Simulation summary

crystal; symmetry; system; functional; remark; result
an adlayer of Al(CH3) on Ru(0001); -; 1.02 nm² cell; optB88-vdW//rev-vdW-DF2; "not checked against measurements; at best metastable in rev-vdW-DF2; a forced packing, past saturation"; "ΔE_f per adsorbate at 12.8 nm^-2 vs. Al(s), CH4(g), H2(g), mean -0.09 eV; ΔE_f per adsorbate at 13.8 nm^-2 vs. Al(s), CH4(g), H2(g), mean 0.38 eV"
alpha-quartz GeO2; P3121; vacancy of Ge next to interstitial H, charge -1, atom: O with 1 Ge at 1.68 Å, 1.6 Å from the defect; r2SCAN meta-GGA; -; "ground-state Bader charge of O -1.22 e; Bader charge difference Δq of O (defective minus pristine crystal) 0.04 e"